DFT results

Calculations on Ga2PAs (P3m1) ((10-10) in-plane biaxial strain of -3%, no out-of-plane cell relaxation) with r2SCAN+D3(BJ) yield a ΔE vs. the undeformed cell of 27.48 meV/atom and a direction-averaged in-plane stress σip (positive for tension) of -7.136 GPa.

With r2SCAN, we obtain for thallium selenide (TlSe) (P63/mmc) ((0001)-plane biaxial strain: +1%) (remark: doubtful) a ΔE vs. the undeformed cell of 1.301 meV/atom.

Calculations on antifluorite Na2Se (Fm-3m) ((110)-plane biaxial strain: +2%) with LDA yield a ΔE vs. the undeformed cell of 3.513 meV/atom and a direction-averaged in-plane stress σip (positive for tension) of 1.055 GPa.

With PBE, we obtain for AlB5N6 (P3m1) (-2% uniaxial strain along [1-100]) a ΔE vs. the undeformed cell of 6.075 meV/atom and an axial stress under uniaxial loading (tensile positive) of -14.33 GPa.

Calculations on intermetallic FeNi4 (C2/m) (-0.8% strain applied along the [100] axis) with CHGNet 0.3.0 (machine-learned potential) yield a ΔE vs. the undeformed cell of 0.366 meV/atom and an axial stress under uniaxial loading (tensile positive) of -1.346 GPa.

Calculations on tetragonal SrRuO3 (I4/mcm) (uniaxial [100] strain of +2.4%, laterally clamped) with SevenNet-0 (machine-learned potential) yield a ΔE vs. the undeformed cell of 4.400 meV/atom and an axial stress under uniaxial loading (tensile positive) of 4.605 GPa.

Calculations on hafnium zirconium silicide (HfZr3Si4) (Pm) ([100]–[010] shear strain: +2.4%) with PET-OMat-S (machine-learned potential) yield a ΔE vs. the undeformed cell of 2.217 meV/atom and a shear stress τ of 1.688 GPa.

Calculations on iron cobalt boride (FeCoB) (Fmmm) ((100)-plane biaxial strain: +1.6%) with PBEsol (remark: doubtful) yield a ΔE vs. the undeformed cell of 6.696 meV/atom.